First-principles data

Crystal & Space group & Case & Method & Remark & Result \\
\hline
Cr3Si-type Mo$_3$Sn & - & Ta replacing Sn, substitution level 1/8 & vdW-DF3-opt1 & doubtful: it includes the strain energy of another functional's geometry & ΔE$_{sub}$ 0.04 eV \\
Co3 Ge2 Ru3 Si1 & P$\bar{6}$2m & - & WC & - & electronic DOS in a window of about ±0.4 eV centered on the Fermi energy 1.136 states/eV per atom; spin polarization around the Fermi energy -47.04 %; highest spin moment of any atom 1.454 Bohr magnetons \\
Mo4 S2 Se3 Te3 & Pm & - & r2SCAN+rVV10 & - & compression modulus 48 GPa \\
(010)-oriented C1 S2 Se3 Y6 surface & C2/m & film 17.4 angstroms in thickness & BEEF-vdW & - & electronic DOS in a window of about ±0.2 eV centered on the Fermi energy 0.541 states/eV per atom \\